Calculated properties

Within PET-OMat-S+D3(BJ) (machine-learned potential), Bi2Se5 (Fdd2) is found to have an average volume per atom of 33.2 Å³/atom. Within PET-OMAD-S (machine-learned potential), NaLiZrSe3 (C2/m) is found to have an average volume per atom of 21.8 Å³/atom. Within PET-OMat-S (machine-learned potential), Al2STe2 (#44) is found to have an average volume per atom of 30.4 Å³/atom. Within PBEsol, TaZrMoP3 (#146) is found to have an average volume per atom of 15.8 Å³/atom.